Formula, System, Method, Remark, "Si 2p3/2 core ionization energy (relative to the vacuum level of the surface with no adsorbate, calibrated using one experimental peak) [eV]", Si 2p3/2 chemical shift referenced to the substrate's own Si 2p3/2 line [eV]
"OH/H-terminated Si(100)-(2×1) (one of each per dimer, all OH on the same side of the dimer row)", "surface Si atom (bonded to O and 2 Si, and to F of the adsorbate; 1.5 Å below the adsorbate-free surface's top heavy atom) beside reacted F2 (split into 2 × F (on Si)), coverage 0.85 per nm²", PBEsol ΔSCF on r2SCAN+rVV10 geometries, other products may be lower, 105.46, 1.75